Simulation summary

tetragonal La3Pd2Si2N3(100) (I4/mmm), film 3.9 angstroms in thickness | PBEsol | work function: 2.7 eV